Calculated properties

When the C_N–C_N pair in AlN (charge +3, spin 1/2, about Cs symmetry, nucleus: N with 5 Al at 1.87 to 2.19 Å, 4.34 Å from the atom with the most spin) is calculated with r²SCAN on HSE06 geometries (remark: in a test radical the isotropic part was over 25% off the all-electron value), the isotropic ¹⁴N hfcc is 4.33 MHz and the ¹⁴N dipolar HFCC A_dip (A∥ = A_iso + 2A_dip) is 0.93 MHz.
We ran PBEsol on HSE06 geometries on a Sr_Ga center in GaN (charge 0, spin 1/2, about Cs symmetry, nucleus: N with 4 Ga at 1.92 to 1.96 Å, 2.82 Å from the atom with the most spin, mean of 2 alike) and found that its isotropic ¹⁴N hfcc is 2.18 MHz, its ¹⁴N dipolar HFCC A_dip (A∥ = A_iso + 2A_dip) is 3.05 MHz, its quadrupolar coupling constant C_Q for nitrogen-14 is 0.22 MHz and its N↑ − N↓ in the atom's Voronoi cell is 0.057 electrons.